HSE run on AgTlTe (Pnma) finished: calculated bandgap = 1.09 eV